Calculated properties

compound & symmetry & system & method & remark & result \\
\hline
Cl substituting for Co at the coincidence interface of B20 CoSi(001) with two sheets of graphene & - & one solute atom per 0.77 nm², matched at 4:15 surface cells, rotated by 15°, graphene strained by 0.8% and -3% & r2SCAN+rVV10 & the same calculation in r2SCAN missed its lab check; an idealized interface, with no sites tried inside the graphene; may not be fully relaxed; the host has moments that may be an artifact; the interface was relaxed in a higher electronic state & ΔW$_{sep}$ per solute atom (Rice-Wang), solute on the CoSi fracture surface, negative for embrittlement -1.78 eV; change in interfacial work of separation ΔW$_{sep}$ per area, solute on the CoSi side after fracture -0.37 J/m² \\
a single Rh adatom on Cu(111) & - & - & DFT-PBEsol & the same calculation in r2SCAN+rVV10 missed its lab check on metal adatoms; functionals disagree on its spin & atomic adsorption energy with respect to the isolated atom (negative means binding) -4.182 eV \\
a free-standing (110) film of 6 cation layers cut from tetragonal (P42/nmc) HfO2 & - & indexed on a 3.6 × 3.6 × 5.2 Å cell, with 2 HF taken up on each face per 26 Å² cell & one-shot HSE06 on r2SCAN+rVV10 orbitals and geometries & not checked against measurements; it may have no barrier to the lower form; sensitive to the arrangement of H; only metastable; the k-mesh can miss a band edge & mean IE of the two faces 8.22 eV; mean electron affinity of the two faces 1.69 eV; calculated bandgap energy (counting any surface states) 6.52 eV \\
gaseous MnI3⁺ & - & sextet, rearranged, cation of: manganese triiodide & ωB97X-D3(BJ) & - & minimum interatomic separation between Mn and I 2.444 Å \\
AlRu & Pm$\bar{3}$m & free-standing (111) slab, 0.78 nm thick,, 9-atomic-layer slab, Al termination on both surfaces, ordered H overlayer adsorbed on the upper one at a coverage of 6.5 atoms/nm², 300 K, current ∥ [1$\bar{2}$1] & PBEsol on rescaled r2SCAN geometries & not checked against measurements & ballistic conductance per unit width for a Fermi level shift of -0.2 eV 6.93 G₀/nm; ballistic conductance per unit width for a Fermi level shift of -0.1 eV 6.82 G₀/nm; ballistic conductance per unit width for a Fermi level shift of +0.1 eV 6.08 G₀/nm; ballistic conductance per unit width for a Fermi level shift of +0.2 eV 6.49 G₀/nm \\
pair of neutral Pd and Au atoms in vacuum & - & classical trajectories on the repulsive branch of the lowest potential curve found, at the stated c.m. energy & scalar-relativistic ωB97M-V & not checked against measurements & σ$_m$ at 100 eV 5.48 Å²; σ$_m$ at 300 eV 3.57 Å²; σ$_m$ at 1000 eV 2.08 Å²; σ$_m$ at 3000 eV 1.18 Å² \\
GaEt3 adsorbed on Ru(0001), with a quarter layer of O in hcp hollows (2×2) & - & coverage 0.99 per nm², intact & vdW-DF2 & not checked against measurements; at best metastable, as a reacted form is lower in r2SCAN+rVV10 & ΔE$_{ads}$ (negative means binding) -1.26 eV \\
monoclinic ZrO$_2$ & - & H interstitial defect, charge 0, spin 1/2, about C1 symmetry, nucleus: Zr with 7 O at 2.08 to 2.26 Å, 3.24 Å from the atom with the most spin & PBEsol on HSE06 geometries & this charge is never the stable one & integrated spin magnetization in the atom's Voronoi volume 0.133 electrons \\
protolytic elimination of HCl from SiH$_2$Cl$_2$ + H$_2$O$_2$ to form SiH$_2$ClOOH in the gas phase & - & - & CCSD(T)//ωB97X-D3(BJ) & the same calculation in ωB97M-V missed its lab check on activation energies; part of the path wasn't followed, so the barrier may be higher & ΔH‡(298 K) relative to separated reactants on the singlet surface 71.2 kJ/mol \\
the fcc Cu(111) / 4 atomic planes of rock-salt TiN(001) / fcc Cu(111) junction & - & listed from the bottom up, matched at 5:3:5 surface cells, strained by up to 2.3%, each crystal's close-packed rows turned from the last one's by 14° then 14°, the two leads twinned & LAK + Landauer transport & the same calculation in r2SCAN missed its lab check on sharp joins of pure metals; an idealized interface & ASR (area-specific resistance) 2.31 fΩ m²; average reflection probability R 72.1 %; G/A (Landauer) 0.3119 ×10¹⁵ S/m² \\
substrate-free Hf$_{0.5}$Zr$_{0.5}$O$_2$ film 2 cation layers thick, cut parallel to the (111) plane of the monoclinic P21/c crystal & - & alternating Hf/Zr layers, 4 substitution(s) of 2 F for one O per 49 Å² cell on each side & one-shot HSE06 on r2SCAN+rVV10 orbitals and geometries & not checked against measurements; it may have no barrier to the lower form; only metastable; the k-mesh can miss a band edge & ionization potential (IP) at the face with the higher vacuum level 11.08 eV; surface ionization potential on the side where the vacuum level lies lower 11.05 eV; electron affinity referenced to the higher of the slab's two vacuum levels 4.67 eV; electron affinity relative to the lower of the film's two vacuum levels 4.64 eV; calculated bandgap energy (counting any surface states) 6.41 eV \\
the reaction MoO2(C2H5)I* → MoO2(C2H4)I* + H* on Mo(110) & - & - & r2SCAN+rVV10//rev-vdW-DF2 & this method puts whole depositions too far uphill & surface reaction energy ΔE, each adsorbate in its own cell -0.74 eV \\
Pt(MeCp)(CH2)(CH3)2 adsorbed on Pt(111) & - & - & optB88-vdW//rev-vdW-DF2 & the same calculation in rev-vdW-DF2 missed its lab check & formation energy referenced to solid Pt and gas-phase CH$_4$ and H$_2$ 7.26 eV \\
diamond cubic Si & - & Ni at a substitutional site & hybrid DFT (HSE06) & a further charge may be stable; this method missed its lab check & upper limit of the stable charge-state range 0.00 e; lowest stable charge state -1 e \\
amorphous phase of In-Ga-Zn-O with 1:4:1 cation stoichiometry & - & O atom (bonded to 2 Ga and 1 Zn; to 1 In, 1 Ga and 2 Zn without the defect; 3.48 Å from the defect) at an O vacancy (charge +2; the missing O was bonded to 1 In and 2 Ga; nearest metals Ga at 2.6 Å, In at 2.7 Å, Ga at 3.1 Å, Ga at 3.3 Å and Zn at 3.4 Å) & HSE06 on r2SCAN geometries & such values missed their lab check; a learned potential made the glass; includes a lasting rearrangement of the glass & oxygen-17 quadrupolar coupling C_Q -5.77 MHz \\
non-crystalline In-Zn oxide of metal composition In:Zn = 2:1 & - & O atom (bonded to 2 In and 1 Zn; 2.90 Å from the defect) at an O vacancy holding one H (charge +1; as H on metal; the missing O was bonded to 4 In; nearest metals In at 2.1 Å, In at 2.2 Å, In at 2.6 Å, In at 3.0 Å and In at 3.5 Å) & DFT (r2SCAN) & such values missed their lab check; a learned potential made the glass & oxygen-17 quadrupolar coupling C_Q 5.13 MHz; asymmetry η$_Q$ of the quadrupole coupling tensor 0.76 \\
methylated amorphous SiO$_2$ with 2.8 Si-CH$_3$/nm² and 1.4 OH/nm² (model of SiOCH) & - & GeCl4 adsorbed, A = 1.45 nm², P = 10 Pa & transition-state theory on HSE06-D3(BJ)//r2SCAN+rVV10 & not checked against measurements; one patch of a glass that a learned potential made; the slab may have a lower form & log10(equilibrium coverage) of the molecularly adsorbed species at 250 °C, as a fraction of sites and with reactions neglected -6.9 \\
amorphous phase of InGaZnO$_4$ (270 K/ps quench) & - & Zn atom (bonded to 3 O and 1 H; to 4 O without the defect; 1.66 Å from the defect) at an O vacancy holding one H (charge -1; as H on metal; the missing O was bonded to 1 In and 3 Zn; nearest metals In at 1.6 Å, In at 1.8 Å, Zn at 2.0 Å, Zn at 3.6 Å and In at 3.9 Å) & DFT (r2SCAN) & not checked against measurements; a learned potential made the glass; metals trap two of the electrons, and in HSE06 such forms are almost never as stable as charge +1; includes a lasting rearrangement of the glass; without the cell's charged background, about 0.2 eV higher per unit of positive charge; with the core hole its sign may differ & initial-state Zn 1s core-level binding energy shift relative to the Zn average in the defect-free film 0.62 eV; defect-induced initial-state shift in the Zn 1s binding energy of the same atom 0.40 eV \\
α-Al$_2$O$_3$ & R$\bar{3}$c & Al vacancy, total magnetic moment 2 μB for q = +1 and 3 μB for q = 0, metastable configuration at q = +1 & DD-r2SCAN & may be a broken-symmetry spin state; the spin is unsure & generalised configuration coordinate offset ΔQ between the +1 and 0 charge states 1.65 amu^½ Å; largest single-atom relaxation between charge states +1 and 0 0.19 Å \\
the reaction SiN* → N* + Si* on Al/Co-terminated CoAl(110) & - & - & rev-vdW-DF2 & - & TS N···Si distance (bond cleavage) 2.46 Å; absolute value of the transition-state imaginary frequency, frozen slab 102 1/cm; net Bader charge of the adsorbate at the transition state -1.54 e; ZPE difference between transition state and initial state -0.03 eV \\
wurtzite AlN & P63mc & Si on Al's site next to a vacancy of N, in its lowest form at each charge & hybrid DFT (HSE06) & not checked against measurements & Ω$_{rel}$ at q = 0 -2.2 Å³; rate of change of formation energy with (001) in-plane biaxial tensile strain at charge 0 271 meV/%; strain coefficient of the formation energy for uniaxial stress along [100], tension positive, charge state q = 0 96 meV/% \\
W(110) (clean surface) & - & reaction benzaldehyde → C7H5O* + H* (by C-H scission), A = 1.13 nm², P = 10 Pa & transition-state theory on r2SCAN+rVV10 & this method missed its lab check on sticking probabilities; a lower path may exist & Arrhenius parameter E$_a$ for the rate constant from the adsorbed state at 250 °C 0.56 eV; log10 of the pre-exponential factor for the reaction from the adsorbed state in s⁻¹ at 250 °C 13.2; common logarithm of the forward reaction rate coefficient (per second, from the adsorbed state) at 250 °C 7.9; log10 k$_r$ (reverse reaction, k$_r$ in s⁻¹) at 250 °C 3.0; log10 of the fraction of impinging molecules that react at 250 °C 0.0 \\
B1 MgO & - & N incorporated on the O sublattice, charge +2, spin 1/2, about C2v symmetry, nucleus: Mg with 6 O at 2.04 to 2.29 Å, 3.06 Å from the atom with the most spin, mean of 2 alike & r2SCAN on HSE06 geometries & this charge is never the stable one; the isotropic part lacks core polarization & isotropic hyperfine constant a(²⁵Mg) -1.67 MHz; ²⁵Mg axial hyperfine parameter b (A∥ = a + 2b) -0.34 MHz \\
SiH$_2$I$_2$ adsorbate on a clean bixbyite Y$_2$O$_3$(111) slab & - & non-dissociative adsorption, θ = 0.52 nm⁻² & HSE06-D3//r2SCAN+rVV10 & not checked against measurements; at best metastable, as a reacted form is lower in r2SCAN+rVV10 & ΔE$_{ads}$ (negative means binding) -0.96 eV \\